Simulation summary

| formula | space group | method | result | observed |
|---|---|---|---|---|
| C₁₄H₁₀FN₃O | P1̄, no. 2 | r2SCAN+rVV10 | electron effective mass along the a axis 2.4 m_e; m_e* at 6° from b 6.8 m_e; m_e* at 5° from the ab-plane normal 45 m_e | - |
| GaPb₄Sb₃O₁₃ | R3m, no. 160 | r2SCAN shifted to the HSE06 gap | static index of refraction (electronic only) 2.22; optical dielectric constant 4.91; 589 nm refractive index 2.31; long-wavelength birefringence 0.024; Δn at 589 nm 0.022; direct absorption edge (α = 1 μm⁻¹) 2.90 eV | - |
| TiFeAsO₆ | P3̄1c, no. 163 | r2SCAN+U | average spin moment per Fe atom including induced moments 5 μ_B | - |
| Sc3HfCo4 | Pmmm | DFT (r2SCAN) | μ_0M_s 0.14 T; spin polarization at E_F 41 % | - |
| zinc-blende CdSe | F-43m | GW (G₀W₀@r2SCAN) | calculated minimum direct band gap 1.73 eV; quasiparticle renormalization factor Z at the VBM 0.77; CBM quasiparticle weight Z 0.80; calculated E_gap with SO coupling 1.62 eV; calculated SOC-corrected minimum direct gap 1.62 eV | band gap = 1.67 eV (zincblende), band gap = 1.7 eV (sphalerite, 300 K, direct) |
| Zn₁₁CoCa | C2/m, no. 12 | DFT (r2SCAN) | heat of formation -0.1 eV/atom | - |
| ordered Sr₂Sb₀.₅As₀.₅ | P4/mmm, no. 123 | r2SCAN+rVV10 | interband imaginary permittivity ε″ at 0.5 eV 1.9; interband imaginary permittivity ε″ at 0.75 eV 0.82; interband imaginary permittivity ε″ at 1 eV 0.35; interband imaginary permittivity ε″ at 1.25 eV 1.1; interband imaginary permittivity ε″ at 1.5 eV 2.3; interband imaginary permittivity ε″ at 2 eV 2.8 | - |
| ZnIr₂Mg₂ | Immm, no. 71 | DFT (r2SCAN) | volume dependence of the magnetic moment, ∂ln m/∂ln V 1.28; bulk modulus of elasticity 114 GPa | - |
| Sn₃ZnLa₁₂ | P4/mmm, no. 123 | DFT (r2SCAN) | 5s orbital population per Sn atom (occupied states) 1.3; Sn 5s-band center vs. E_F (occupied states) -7.10 eV; 5p orbital population per Sn atom (occupied states) 2.8; Sn 5p-band center vs. E_F (occupied states) -1.87 eV | - |
| BaNa₂Si₂O₆ | P2₁, no. 4 | DFT (r2SCAN) | bulk modulus B_0 62 GPa | - |
| C₈H₂₀Cl₂N₂O₃Pt | P1̄, no. 2 | r2SCAN+rVV10 | 2p orbital population per C atom (occupied states) 2.9; VBM-referenced center of mass of the occupied C 2p partial DOS -4.62 eV; 2p orbital population per O atom (occupied states) 4.8; VBM-referenced center of mass of the occupied O 2p partial DOS -3.14 eV; 3p orbital population per Cl atom (occupied states) 5.5; VBM-referenced center of mass of the occupied Cl 3p partial DOS -1.56 eV | - |
| Pd₄La₂As₃P | P4̄m2, no. 115 | DFT (r2SCAN) | average Bader volume of La 21.4 Å3; average Bader volume of Pd 18.4 Å3; average Bader volume of As 19.5 Å3; average Bader volume of P 17.9 Å3 | - |